First-principles data

SrCa2Zn2Ga2(11-20) slab (space group R-3m, no. 166), 11.2 Å film by r2SCAN meta-GGA → DOS within ~0.2 eV of EF 0.487 states/eV per atom
VMoNbS6 (space group Cm), sheet, 2 layers by rVV10 → cleavage energy Ecl 0.5 J m⁻²
copper aluminate (CuAl2O4) (space group Fd-3m, no. 227) by MS-PBEl → DOS within ~0.4 eV of EF 0.426 states/eV per atom, degree of spin polarisation around EF -95.41 %, largest local magnetic moment (spin contribution) 0.674 μ_B
ZnSnO3 (space group Pnc2), (010) surface, 11.7 Å film by DFT (PBEsol) → IP 6.0 eV
Mg2NiBr6 (space group C2/m, no. 12), 2D sheet, 1 layer by rVV10 → CBM depth below vacuum 5.4 eV
NbMnRuIr (space group F-43m, no. 216) by SevenNet-l3i5 (machine-learned potential) (remark: without LO-TO splitting) → highest Γ-point phonon frequency 171 cm-1
Cs3RbSc4S8 (space group R3m, no. 160) by r2SCAN meta-GGA → conduction-band effective mass 0.66 m_0
TaMoS2Se2 (space group Pmc21, no. 26), neutral antisite Ta on the Mo sublattice, 24-atom cell, from the pure elements by PET-MAD-S 1.6 (machine-learned potential) (remark: doubtful: it includes the strain energy of another functional's geometry) → formation enthalpy -0.5 eV
CoNiMn2 (space group P4/mmm, no. 123) by rMS-RPBEl (remark: doubtful: it includes the strain energy of another functional's geometry) → ΔH_mix relative to NiMn (Pm-3m) and CoMn (Pm-3m) -16.62 meV/atom
cesium bromodiiodide (CsI2Br) (space group Pnma, no. 62), (001) surface plane, 4.8 Å film by DFT (PBEsol) → CBM depth below vacuum 3.8 eV
Hf2TiInC (space group P4/mmm, no. 123), neutral C-site vacancy, 30-atom cell, from the pure elements by HSE06 hybrid DFT (remark: doubtful: it includes the strain energy of another functional's geometry) → formation enthalpy 2.2 eV
Li2ZnSi (space group F-43m), Pb substituting for Li (next to 4 Li and 4 Si), 1 in 16 by MGGAC → computed max. energy gap near EF 0.497 eV, computed E_LUMO − E_HOMO 0.000 eV
MgSc2Si2 (space group P4/mbm, no. 127) by DFT (PBEsol) → reflectivity at 589 nm 52.66 %, index of refraction n for 589 nm light 3.139, extinction coefficient κ (λ = 589 nm) 3.064, index of refraction n for 193 nm light 1.348, extinction coefficient κ (λ = 193 nm) 2.343
Pb3CdSnS5(11-20) slab (space group R3m, no. 160), 6.1 Å film by DFT (PBEsol) → IP 4.3 eV
PdNb2S6 (space group C2/m), neutral S vacancy (site 1 of 3), 27-atom cell by HSE06 hybrid DFT → DOS within ~0.4 eV of EF 0.232 states/eV per atom
EuLaI4 (space group C2/c), Cl substituting for I (site 2 of 2), 1 in 16 by DFT (PBEsol) → a 9.977 Å, b 14.44 Å, cell parameter along the c axis 7.399 Å, mean dopant–neighbour distance over the 4 closest atoms 3.050 Å, change in cell volume per atom -1.862 %
Na2TlAs (space group P21/m), (010) surface, 9.1 Å film by HSE06 hybrid DFT → computed electronic band gap 0.7 eV
CeCoGe3 (space group I4mm), (100) surface, 4.3 Å film by r2SCAN meta-GGA → DOS within ~0.2 eV of EF 1.162 states/eV per atom
RbSbO2(001) slab (space group C2/c, no. 15), 7.0 Å film by DFT (PBEsol) → CBM depth below vacuum 2.3 eV
Ti2Si3 (space group Fmmm), Sb substituting for Si (site 1 of 2), 1 in 18 by r2SCAN meta-GGA → DOS within ~0.4 eV of EF 0.372 states/eV per atom
Cs3KAg2Sb2 (space group Pm, no. 6), substitutional Hg impurity at the Ag site, 1 in 8 by HSE06 hybrid DFT → computed E_LUMO − E_HOMO 0.240 eV, largest local magnetic moment (spin contribution) 0.104 μ_B
Ti2MoC3(001) slab (space group Pnma, no. 62), 9.1 Å film by r2SCAN meta-GGA → DOS within ~0.2 eV of EF 0.374 states/eV per atom
Hf2ZrNbS8 (space group P3m1), N substituting for S (site 1 of 8), 1 in 24 by rVV10 → energy of substitution 1.5 eV
IrRuPt8Ni2Si8 (space group Pm, no. 6) by r2SCAN meta-GGA → theoretical density 12.76 g cm⁻³, mean nearest-neighbour distance 2.436 Å, a 6.293 Å, b 7.380 Å, cell parameter along the c axis 6.361 Å, lattice parameter β (conventional cell) 104.7 deg